Simulation summary

## wurtzite GaN (P63mc), Be on Ga's site next to P on N's site, charge 0, spin 1/2, about Cs symmetry, nucleus: Ga with 3 N at 1.92 to 1.93 Å and 1 P at 2.25 Å, 2.25 Å from the atom with the most spin
HSE06 results
⁶⁹Ga quadrupolar coupling constant CQ: 10.7 MHz
EFG asymmetry parameter η: 0.64
site spin magnetisation (Voronoi-cell integration): 0.011 electrons
s-orbital spin population in the atom's PAW sphere: -0.002 electrons
integrated p spin density inside the atomic PAW sphere: 0.001 electrons
d contribution to the site's PAW-sphere spin magnetisation: 0.006 electrons